Simulation summary

tetragonal CsNpO4 (P4/nmm) by DFT (r2SCAN) → formation energy -2.48 eV/atom
NbFeAs (Pnma) by DFT (PBE) → formation energy -0.49 eV/atom